DFT results

Within LC-ωPBE, tetragonal magnesium copper hafnium telluride (MgCu2HfTe4) [No. 121] is found to have a calculated band gap Eg of 6.3 eV.
Within r2SCAN+D3(BJ)+SOC, rhombohedral ordered Ga0.4Al0.6P0.2Sb0.8 [No. 160] is found to have a cell volume per atom of 27 Å3/atom.
monoclinic ordered Ta0.5Nb0.5As2 [No. 8] was studied in r2SCAN, where its cell length a equals 9.369 angstrom, its unit-cell edge length b equals 3.418 angstrom, its cell parameter along the c axis equals 7.819 angstrom, its crystallographic density Dx equals 8.753 g cm⁻³, its ⟨dNN⟩ equals 2.605 angstrom and its lattice angle β of the conventional cell equals 119.6 degrees.
tetragonal potassium tellurate [No. 139] was studied in TM, where its calculated direct band gap equals 2.224 eV.
Within r2SCAN, HfSnPtS6 [P312] (remark: doubtful) is found to have a harmonic mean of the directional hole effective masses of 1.117 m_0.
Within MACE-MPA-0 (machine-learned potential), tetragonal Ta-Ir-Pd-Ni compound TaIrPdNi [No. 119] is found to have a K0 of 239 GPa.
monoclinic Co4LuYCa2Ge4 [No. 12] was studied in N12 (remark: doubtful: the cell and its end members may not have kept one structure), where its CaYCo2Ge2–CaLuCo2Ge2 mixing energy (P-3m1 endmembers as reference) equals 2.199 meV per atom.
Within r2SCAN, monoclinic ordered Cs1.5K0.5AuP [No. 6] (on the lattice of Cs3KAg2P2) (remark: doubtful) is found to have a ⟨ε∞⟩ of 6.408 and a static refractive index n(0) averaged over directions of 2.531.
tetragonal ordered MgSe0.4Te0.6 [No. 119] (+0.8% uniaxial strain along [001]) was studied in SevenNet-0 (machine-learned potential), where its cell volume per atom equals 31 Å3/atom.
Zr2N2S [I4/mmm] was studied in WC, where its calculated direct band gap equals 1.071 eV.
Within MN15-L, cubic cesium strontium osmium oxide (Cs2SrOsO6) [No. 225] (remark: doubtful) is found to have a harmonic mean of the directional hole effective masses of 3.717 m_0.
Within PET-OMAD-S (machine-learned potential), tetragonal ordered ZnS0.25Se0.25Te0.5 [No. 121] is found to have a VRH shear modulus G of 26.76 GPa, a modulus of elasticity (Hill average) of 69.39 GPa, a c11 of 79.69 GPa, a c12 of 47.99 GPa, a c13 of 43.78 GPa and a c33 of 81.09 GPa.
Within r2SCAN0, rhombohedral ordered Sc0.6Ga0.4N [No. 166] is found to have a calculated direct band gap of 3.802 eV.
trigonal B5AlAs2Sb4 [No. 156] was studied in TASK, where its density of electronic states g(E) within roughly 0.4 eV on either side of the Fermi level equals 0.117 states/eV per atom.
KLi2Bi [Pmmn] was studied in HSE06, where its cell volume per atom equals 29 Å3/atom.
Tl4AgBr3I2 [C2/m] was studied in r2SCAN, where its electron band mass equals 0.48 m_0.
Within HSE06, trigonal InGeO3 [No. 162] is found to have a cell volume per atom of 15 Å3/atom.
Within PET-OMat-S (machine-learned potential), rhombohedral AlB4N4P [No. 160] is found to have a K0 of 246 GPa.
tetragonal scandium nickel silicide (ScNi2Si2) [No. 139] was studied in HSE12s, where its cell volume per atom equals 14 Å3/atom.
Within PET-OMat-S (machine-learned potential), orthorhombic Zn4BeSe3Te2 [No. 44] (-1% uniaxial strain along [010]) is found to have a ΔE vs. the undeformed cell of 0.567 meV per atom and a uniaxial tensile stress (negative in compression) of -0.754 GPa.
Within PBEsol, NiSn2 [Pnnm] is found to have a density of electronic states g(E) within roughly 0.2 eV on either side of the Fermi level of 0.432 states/eV per atom.
Within PET-OMat-S (machine-learned potential), PdIrGe [P63mc] is found to have a c44 of 48.65 GPa, a ν_VRH of 0.374, a longitudinal wave velocity of the polycrystalline aggregate of 4.184 km s⁻¹, a speed of sound (shear waves, polycrystal) of 1.875 km s⁻¹ and a Debye temperature from elastic wave velocities of 252.5 K.
Within PBEsol+SOC, cubic perovskite NbBaO3 (at 10 GPa) is found to have a calculated band gap Eg of 0.0 eV.
tetragonal ordered LiMg0.5Cd0.5P [No. 115] was studied in r2SCAN, where its cell volume per atom equals 18 Å3/atom.